Computed values

Si: the Si(001) surface with 1 Br, 1 Cl and 2 H added, structure 71cc8a by PBEsol => energy from the start -2.11 eV